Calculated properties

Formula	Symmetry	Theory	Volume [Å³ per atom]
NbNiNO	P4/nmm	GGA-PBEsol	9.2